DFT results

Within transition-state theory on r2SCAN+rVV10 (no better than guessing on published processes), the initial uptake of RuO4 after the inhibitor ethanethiol (100 Pa; a full layer wherever it stays) on bare TiN(100) versus amorphous SiO2 with 4.1 OH per nm² (precursor at 10 Pa) (remark: this method missed its lab check on sticking probabilities; first steps on ideal surfaces, not a film's selectivity; one patch of a glass that a learned potential made; the limits are for a further step that takes 1 s or no time; the slab has a lower form; this approach missed its lab check on selectivity; uptake on TiN(100) is rough) is found to have a lower limit of the base-10 logarithm of the rate of uptake on TiN(100) relative to that on SiO₂ at 150 °C of 11.3, a lower limit of the base-10 logarithm of the rate of uptake on TiN(100) relative to that on SiO₂ at 250 °C of 10.0, a lower limit of the base-10 logarithm of the rate of uptake on TiN(100) relative to that on SiO₂ at 350 °C of 9.1, an upper bound on log10(r_TiN(100)/r_SiO₂) at 150 °C of 23.4, an upper bound on log10(r_TiN(100)/r_SiO₂) at 250 °C of 22.0 and an upper bound on log10(r_TiN(100)/r_SiO₂) at 350 °C of 21.1.